Calculated properties

PBEsol+DMFT at 600 K with a fixed double counting gives orthorhombic YFeGe2 (No. 63) (double counting: fixed, kelvin: 600) a spectral weight on magnetic ions normalised to the total at the poorer edge of the DMFT energy gap, assigned 0 if there is no gap or a broad band sets it of 0.0 %.
r2SCAN gives cubic indium(I) iodide (No. 225) a mass per unit volume of 4.73 g/cm3, an energy relative to competing phases of 37 meV/atom and a cohesive energy (E_coh) of 2.33 eV/atom. Measurements on InI (Cmcm) find a cohesive energy of 2.35 eV per atom. Measurements on InI (orthorhombic, Cmcm) find a density of 5.32 g/cm³ (298 K).
r2SCAN+rVV10 predicts that SeO2 (Pbcm) has a K_0 of 31 GPa.
HSE06 gives tetragonal Tl3SI (No. 129) a calculated E_g (direct) of 1.30 eV.
r2SCAN gives cubic Tl2CdO4 (No. 227) a mass per unit volume of 9.11 g/cm3, an energy relative to competing phases of 8 meV/atom, a cohesive energy (E_coh) of 3.28 eV/atom and a total DOS at the Fermi energy of 0.01 per eV per atom.
r2SCAN+U predicts that cubic K2AgCoF6 (No. 225) has an atomic volume of 15.3 A^3/atom.
r2SCAN gives monoclinic BiAuO2 (No. 15) an atomic volume of 19.2 A^3/atom.
HSEsol gives monoclinic rubidium indium diselenide (No. 15) an E_form of -1.05 eV/atom.
r2SCAN predicts that hexagonal LuRh3In2 (No. 191) has a magnetization M of 0.00 μB per atom.
r2SCAN+rVV10 predicts that tetragonal CsZn4Sb3 (No. 123) has a shear modulus μ of 14.5 GPa and a Young's modulus of 37.8 GPa.
HSE06 gives YBiCl6 (P-3) a calculated VBM–CBM gap of 4.74 eV.
HSE06 gives rhombohedral YSn2IF6 (No. 166) a magnetization M of 0.00 μB per atom.
HSE06 under pressure (with r2SCAN's cells and pressures) gives tetragonal K2BaSnSe4 (No. 121) a volume deformation potential a_V of the smallest direct HSE06 gap of -0.81 eV.
r2SCAN predicts that monoclinic BaPaOF5 (No. 5) has a mass per unit volume of 6.53 g/cm3, an energy relative to competing phases of 52 meV/atom and a cohesive energy (E_coh) of 6.02 eV/atom.
r2SCAN+rVV10 predicts that YRhTe (F-43m) has an atomic volume of 22.6 A^3/atom.
r2SCAN gives orthorhombic cobalt diboride (No. 62) a magnetization M of 0.00 μB per atom.
a study of an altermagnet's splitting in HSE06 (with r2SCAN's k-mesh correction) predicts that monoclinic MnFeO3 (No. 9) (remark: from a coarse k-mesh) has an average altermagnetic spin splitting (HSE06) of 0.067 eV.
PBEsol+DMFT at 600 K, paramagnetic gives LiV3O6 (Pnnm) (double counting: following, kelvin: 600) a largest long-lived local moment along one axis in paramagnetic DMFT of 1.9 Bohr magnetons and a maximum DMFT instantaneous local moment √⟨m_z²⟩ of 2.16 Bohr magnetons.
HSE06 predicts that tetragonal CdThSnBr8 (No. 82) has a calculated VBM–CBM gap of 3.83 eV.
r2SCAN predicts that orthorhombic lithium disilicate (No. 41) has a magnetization M of 0.00 μB per atom.
r2SCAN+U predicts that rhombohedral CoInGaO4 (No. 160) has a mass per unit volume of 6.24 g/cm3 and an energy relative to competing phases of 10 meV/atom.
r2SCAN gives monoclinic KCr3Se2S3 (No. 12) a magnetization M of 0.33 μB per atom.
r2SCAN gives cubic ScZrRh6Be (No. 216) a shear modulus μ of 92 GPa and a Young's modulus of 240 GPa.
r2SCAN gives PbW2O7 (Fmm2) a mass per unit volume of 8.80 g/cm3, an energy relative to competing phases of 141 meV/atom and a cohesive energy (E_coh) of 5.90 eV/atom.